Calculated properties

r2SCAN meta-GGA gives the (100) face of PtSrO3 (Pnma) a vacuum work function of 5.76 eV. r2SCAN meta-GGA predicts that the (01-15) face of Ta2TiC2 (R-3m) has a vacuum work function of 4.37 eV. r2SCAN meta-GGA predicts that the (11-22) face of Sn3Mg3Sc2 (P6_3/mcm) has a vacuum work function of 4.14 eV. GGA-PBEsol gives the (110) surface of VPt8 (I4/mmm) a vacuum work function of 5.53 eV. r2SCAN meta-GGA predicts that the (101) face of AlCo2Ti2Si (P2_1/m) has a vacuum work function of 3.84 eV. r2SCAN meta-GGA predicts that the (171) surface of ZrGa2Ge (Cmcm) has a vacuum work function of 4.13 eV. r2SCAN meta-GGA gives the (001) face of GaZr2Si3 (Pmma) a vacuum work function of 4.16 eV. r2SCAN meta-GGA gives the (101) face of Sn6PdPr2 (Cmmm) a vacuum work function of 3.87 eV. RPBE gives the (010) face of Ni20CsN4 (Cmmm) a vacuum work function of 1.04 eV. r2SCAN meta-GGA gives the (100) face of Al3NbTi2 (Cmmm) a vacuum work function of 4.07 eV. r2SCAN meta-GGA predicts that the (010) face of TaHf2C3 (Immm) has a vacuum work function of 3.48 eV. r2SCAN meta-GGA gives the (100) face of VTiC2 (I4_1/amd) a vacuum work function of 4.00 eV. r2SCAN+rVV10 gives the (310) face of CoLa3C4 (C2/m) (no spin) a vacuum work function of 2.74 eV. GGA-PBEsol gives the (101) face of C16 copper dialuminide a vacuum work function of 4.56 eV. r2SCAN meta-GGA predicts that the (001) surface of Ta7Ga2 (I4/mmm) has a vacuum work function of 4.57 eV. r2SCAN meta-GGA predicts that the (001) surface of NaY3N3 (P4/mmm) has a vacuum work function of 3.12 eV. r2SCAN meta-GGA predicts that the (110) face of Ni20Mo3B6 (Fm-3m) (no spin) has a vacuum work function of 4.89 eV. GGA-PBEsol predicts that the (211) face of TiGe (Pnma) has a vacuum work function of 4.14 eV. r2SCAN meta-GGA gives the (110) face of Au9Ag4 (Fm-3m) a vacuum work function of 4.80 eV. r2SCAN meta-GGA predicts that the (0001) face of Ir3Si2 (P-3m1) has a vacuum work function of 5.24 eV. r2SCAN meta-GGA predicts that the (100) face of cubic Laves phase Co2Y (Fd-3m) has a vacuum work function of 3.09 eV. r2SCAN+rVV10 predicts that the (112) face of AlZnPt2 (P4/mmm) has a vacuum work function of 4.55 eV. r2SCAN meta-GGA gives the (201) surface of KPtGa6 (P4/mmm) a vacuum work function of 3.52 eV. r2SCAN meta-GGA predicts that the (111) face of AlCuPt2 (P4/mmm) has a vacuum work function of 5.09 eV.